{"compound": "ordered HgS0.25Se0.75", "space_group": "#156", "system": "-1.2% biaxial strain in the (0001) plane", "method": "revTPSS", "calculated bandgap [eV]": 0.00}
{"compound": "Rb3Au3Sb2", "space_group": "#166", "method": "HSE06@PBE", "calculated bandgap [eV]": 1.67}
{"compound": "Ag2Y", "space_group": "#227", "system": "on the lattice of Li2Y", "method": "GGA-PBE", "calculated bandgap [eV]": 0.00}
{"compound": "MgPbSSe", "space_group": "P3m1", "method": "HSE03", "calculated bandgap [eV]": 1.47}
{"compound": "ordered Zr0.25Ti0.75O2", "space_group": "#1", "method": "LDA+U", "calculated bandgap [eV]": 2.92}
{"compound": "Ga4Sb3Bi", "space_group": "P-4m2", "method": "rev-vdW-DF2", "calculated bandgap [eV]": 0.00}
{"compound": "ordered Sn0.375Si0.625", "space_group": "#35", "system": "-1% uniaxial strain along [100]", "method": "HSE06", "calculated bandgap [eV]": 0.27}
{"compound": "CuZn", "space_group": "#166", "experimental value": "CuZn (Pm-3m): band gap 0 eV (metallic, no gap)", "method": "PBE+D3", "calculated bandgap [eV]": 0.00}
{"compound": "Al3P2As", "space_group": "P3m1", "system": "+2.4% biaxial strain in the (0001) plane, other dimensions held", "method": "PBE0@PBE", "calculated bandgap [eV]": 2.82}
{"compound": "orthorhombic perovskite KNbO3", "system": "started as Pm", "method": "B3PW91", "calculated bandgap [eV]": 3.70}
{"compound": "Ga2CO", "space_group": "#166", "method": "GGA-PBE", "calculated bandgap [eV]": 0.00}
{"compound": "Ti3V3C4Si2", "space_group": "P3m1", "method": "AM05", "calculated bandgap [eV]": 0.00}